{"compound": "free-standing 2H-WSe₂ monolayer with Cd at the W site", "method": "HSE", "remark": "not checked against measurements", "zero-charge defect formation energy, elemental metal reservoirs hcp Cd and bcc W [eV]": 4.99}